At the HSE06 level, the (11-20) surface of Ti4CuAl3 (R3m) (7.1 Å film) shows a work function Φ of 3.50 eV.

At the HSE06 level, a (110) slab of tetragonal FeCo$_2$Pt$_5$Ni$_2$ (P4/mmm, #123) (5.7 Å thin film) (remark: doubtful: the cells may be in different spin or electronic states, so their differences needn't come from the stated change) shows a work function Φ of 4.83 eV.

At the mTASK level, a neutral Ga-on-As antisite (site 2 of 4) in InGa5P2As4 (Cm) (36-atom cell) shows a max. atomic spin moment m$_s$ of 0.003 μ_B.

At the r2SCAN+SOC level, a (010) slab of orthorhombic BaPd$_2$Al$_5$ (Immm, #71) (14.6 Å thin film) shows a calculated energy band gap of 0.00 eV.

At the GGA-PBEsol level, tetragonal ordered YHfZn$_{1.875}$Cd$_{0.125}$ (I4mm, #107) shows a D(E) averaged from about 0.4 eV below to about 0.4 eV above E$_F$ of 0.723 states/eV per atom.

At the LDA level, orthorhombic NaBF$_4$ shows a calculated energy band gap of 7.89 eV.

According to HSE06, the (100) surface of Ag2CdSiTe4 (I-42m) (12.5 Å film) has an average nearest-neighbor distance of 2.598 Å, a slab thickness between the outermost nuclei of 12.89 Å and a shortest interatomic distance of 2.454 Å.

According to HISS, a bromine-on-selenium substitution in a sheet of SnZnSSe (11.1% Br-doped) (remark: doubtful) has a total spin moment per cell of 1 μ_B.

According to r2SCAN+SOC, the (11-20) surface of LuPtP (P-6m2) (8.1 Å film) has a work function Φ of 4.10 eV.

According to vdW-DF2, monoclinic CaPb$_2$O$_2$Cl$_2$ (C2/m, #12) has a volume of 25.1 Å3/atom.

At the GGA-PBEsol level, a (110)-oriented film of TiRu$_2$Si (thickness ~15 Å, Ge replacing the outermost Si atoms) shows an average nearest-neighbor distance of 2.536 Å, a vertical distance between the top and bottom atoms of 12.87 Å and a shortest interatomic distance between a substituted site and the remainder of the film of 2.560 Å.

At the r²SCAN level, the (110) surface of In4HgTe3 (P2/c) (11.1 Å film) shows an average nearest-neighbor distance of 2.978 Å, a slab thickness between the outermost nuclei of 10.15 Å and a shortest interatomic distance of 2.867 Å.